Computed values

Q: What does r2SCAN meta-GGA give for Ga$_6$AsSb$_5$ (Pmm2, No. 25)?
A: The calculated smallest direct gap is 0.250 eV.